When a sheet of HfS2 (+0.75% biaxial strain in its plane) is calculated with hybrid DFT (HSE06), the electron affinity is 4.84 eV. We ran vdW-DF-cx on a sheet of Y2S3 and found that its electron affinity is 4.66 eV. We ran PBEsol+SOC on a sheet of WTe2 and found that its electron affinity is 3.61 eV. We ran DFT (PBE) on a sheet of VTe2 (with the lattice vectors of MoTe2) and found that its electron affinity is 4.76 eV. When a sheet of Zr2PtSe6 (on the lattice of HfZr2Se6) is calculated with DFT (PBE), the electron affinity is 4.91 eV. We ran DFT (PBE) on a sheet of InGe2SbS5 (remark: doubtful) and found that its electron affinity is 5.38 eV. When a sheet of PtSSe (biaxially strained in plane by +1%) is calculated with DFT (PBEsol), the electron affinity is 4.42 eV. When a sheet of Sb2S3 (biaxially strained in plane by +1%) is calculated with r²SCAN+D4, the electron affinity is 4.72 eV. When a sheet of MoS2 (-0.8% in-plane uniaxial strain perpendicular to the shortest lattice vector) is calculated with DFT (LDA), the electron affinity is 4.10 eV. When a sheet of MgSn2O3 (uniaxial Δa/a0 = +1%, with a the shortest lattice vector) is calculated with DFT (LDA), the electron affinity is 2.85 eV. When a sheet of PbF4 is calculated with r²SCAN+SOC, the electron affinity is 7.51 eV. We ran DFT (PBE) on a sheet of SnO (+1% biaxial strain in its plane) and found that its electron affinity is 2.40 eV. We ran LAK on a sheet of Zr2S3Se and found that its electron affinity is 5.17 eV. When a sheet of InGaSe2 is calculated with HSE03 (remark: doubtful), the electron affinity is 3.88 eV. When a sheet of TiSn2S3Se3 is calculated with DFT (PBE) (remark: doubtful), the electron affinity is 5.98 eV. We ran DFT (PBE) on a sheet of BiSbS3 (biaxially strained in plane by +0.8%) and found that its electron affinity is 5.09 eV.